DFT results

Formula; Space group; Theory; Result
SrZrP2; R-3m; r2SCAN; "field gradient Vzz (Sr) -2.15 ×10²¹ V/m²; field gradient's asymmetry (Sr) 0.00; quadrupole coupling size (Sr) 15.9 MHz; highest NQR line (Sr) 2.64 MHz; field gradient Vzz (Zr) -1.60 ×10²¹ V/m²; field gradient's asymmetry (Zr) 0.00"
MgPd15Bi4; P4/mmm; r2SCAN; formation energy -0.29 eV/atom
ZrHSeBr; R3m; r2SCAN+rVV10; "electrons per atom (filled shells, Br 4p) 5.2; band centre from the valence band top (filled shells, Br 4p) -3.82 eV"
IrCuGa3; C2/m; r2SCAN; "interband ε2 (3 eV) 15; interband ε2 (5 eV) 10"
Th2Ru6C5; P4/mbm; r2SCAN; "permittivity at 633 nm (ε1) 3.5; permittivity at 633 nm (ε2) 21"
Mg4Cu3Ag; P4/mmm; r2SCAN; "reflectance (450 nm) 82 %; reflectance (550 nm) 82 %; reflectance (633 nm) 73 %; reflectance (650 nm) 71 %"
LaPdAu; Cmcm; r2SCAN; "reflectance (450 nm) 38 %; reflectance (550 nm) 45 %; reflectance (633 nm) 47 %; reflectance (650 nm) 47 %"
Mg2NiRuSb2; Ibam; r2SCAN; "nearest neighbours (Ni–Sb) 2.63 Å; nearest neighbours (Ru–Sb) 2.67 Å; nearest neighbours (Mg–Ru) 2.75 Å"
CaNi4Bi12; Im-3; r2SCAN+rVV10; volume 26.1 Å³/atom
BaAgMgF6; C2/m; r2SCAN; net magnetic moment 0.00 μB/atom
FrBiCdCl6; P312; r2SCAN+rVV10; distance to the next valence band 0.43 eV
CsN3S2O4; P2_1/c; r2SCAN; formation energy -0.77 eV/atom
Rb3MoF7; Cm; r2SCAN+U; "mean Bader charge (Rb) 0.92 e; mean Bader charge (Mo) 2.60 e; mean Bader charge (F) -0.76 e"
ordered NiGa0.8Al0.2; P4/mmm; r2SCAN; "mean Bader charge (Ni) -0.64 e; mean Bader charge (Ga) 0.33 e; mean Bader charge (Al) 1.90 e"
Ba2In2Bi2Sb; C2/m; r2SCAN+rVV10; "unscreened plasma energy of free electrons 4.23 eV; least unscreened plasma energy over polarisations 1.09 eV; lowest plasmon 10.29 eV; sunlight absorbed by an opaque piece 44 %; daylight through a 10 nm film 34 %; width of hyperbolic range 0.85 eV"
K2Co(HPO3)2·2H2O; C2/m; r2SCAN+U; "electrons per atom (filled shells, P 3p) 1.4; band centre from the valence band top (filled shells, P 3p) -5.76 eV; electrons per atom (filled shells, O 2p) 5.1; band centre from the valence band top (filled shells, O 2p) -3.56 eV"